single Ru adatom at a close-packed step on vicinal Cu(100) / DFT (PBEsol) (remark: the same calculation in r2SCAN+rVV10 missed its lab check on barriers; the adatom is metastable, as it's lower once it enters or rearranges the surface) / energy barrier for adatom hops across the upper terrace 0.931 eV / E_a for hopping along the step foot 0.480 eV / activation energy for hopping down over the step edge, starting at the upper edge 1.572 eV / ES barrier for descent by hopping, E_saddle(step) − E_saddle(terrace) 0.688 eV / activation energy for step descent via the exchange mechanism, starting at the upper edge 0.385 eV / excess energy of the exchange-descent transition state over the terrace-diffusion transition state -0.499 eV
isolated Rh adatom at an Al-alloyed A-type step edge on Rh(111) (Al in alternate edge sites) / RPBE (remark: the same calculation in r2SCAN+rVV10 missed its lab check on barriers; the added element's arrangement is assumed) / energy barrier for adatom hops across the upper terrace 0.148 eV / E_a for hopping along the step foot 0.783 eV / activation energy for hopping down over the step edge, starting at the upper edge 0.691 eV / ES barrier for descent by hopping, E_saddle(step) − E_saddle(terrace) 0.200 eV / activation energy for step descent via the exchange mechanism, starting at the upper edge 0.346 eV / excess energy of the exchange-descent transition state over the terrace-diffusion transition state -0.146 eV
single Ru adatom at an A step (with a square microfacet), with Ti in every third site of its edge, of Ru(0001) / DFT (PBEsol) (remark: the same calculation in r2SCAN+rVV10 missed its lab check on barriers; the adatom is metastable, as it's lower once it enters or rearranges the surface; the added element's arrangement is assumed) / energy barrier for adatom hops across the upper terrace 0.758 eV / E_a for hopping along the step foot 1.280 eV / activation energy for hopping down over the step edge, starting at the upper edge 1.209 eV / ES barrier for descent by hopping, E_saddle(step) − E_saddle(terrace) 0.516 eV / activation energy for step descent via the exchange mechanism, starting at the upper edge 0.284 eV / excess energy of the exchange-descent transition state over the terrace-diffusion transition state -0.409 eV